Simulation summary

1. La2Zn5Al3 (space group P-4m2, no. 115): r2SCAN+SOC density of states within about 0.4 eV of the Fermi energy 0.415 states/eV per atom
2. YRh3P (space group I4mm), Pt substituting for Rh (12-fold site), 1 in 15: TM density of states within about 0.4 eV of the Fermi energy 0.571 states/eV per atom
3. BaZnAl3 (space group I4mm, no. 107), neutral aluminum vacancy (4-fold site), 45-atom cell: r2SCAN+SOC density of states within about 0.4 eV of the Fermi energy 0.333 states/eV per atom
4. La4Zn3Ga (space group R-3m), Y substituting for La (next to 1 Ga and 7 Zn), 1 in 16: DFT (LDA) density of states within about 0.4 eV of the Fermi energy 0.895 states/eV per atom
5. La4Rh3 (space group I-43d, no. 220), neutral lanthanum interstitial, 28-atom cell: HSEsol (remark: doubtful: the average over energy may be far from the value at the Fermi level itself, and can even change the other way) density of states within about 0.4 eV of the Fermi energy 0.554 states/eV per atom
6. Ti24Al8C15P (space group P3m1, no. 156): DFT (LDA) density of states within about 0.4 eV of the Fermi energy 0.344 states/eV per atom
7. Mg3Pd4Al (space group I4/mmm, no. 139), neutral magnesium vacancy (14-fold site), 32-atom cell: BEEF-vdW density of states within about 0.4 eV of the Fermi energy 0.374 states/eV per atom
8. MnRhP (space group P31m, no. 157), ruthenium on the rhodium site, 1 in 9: AM05 density of states within about 0.4 eV of the Fermi energy 0.582 states/eV per atom, electron spin polarization in an energy window around EF -41.23 %, net spin magnetisation per cell 28.36 Bohr magnetons, largest local magnetic moment (spin contribution) 3.249 Bohr magnetons